Ag1 Li1 [No. 166]
functional: HISS
N(E) within ~0.2 eV of EF: 0.279 states/eV per atom
⟨vF⟩: 12.03 10⁵ m/s